Computed values

[HSE06 on r2SCAN geometries] SiC (P6_3mc, No. 186), Al interstitial at the Si-core 30° basal Shockley partial dislocation, 4H polytype, Burgers vector 1/3⟨1-100⟩, line along ⟨11-20⟩, glide plane (0001), core structure: glide set, with its core atoms paired along the line, one defect per 12.3 Å of line (remark: not checked against measurements): thermodynamically stable defect charge state at the core, midgap Fermi level = 3 e, most stable charge state in the bulk with the Fermi level at mid-gap = 3 e, Fermi level above the bulk VBM at which the defect at the core changes between charge states +3 and +1 = 1.78 eV, Fermi level above the bulk VBM at which the defect at the core changes between charge states +1 and 0 = 2.09 eV, Fermi level above the bulk VBM at which the defect at the core changes between charge states 0 and -1 = 2.61 eV, charge transition level ε(+3/+1) in the bulk, relative to the VBM = 2.18 eV